According to DFT-PBE, HgZnS2 (R3m) has a ΔHf of -0.43 eV/atom.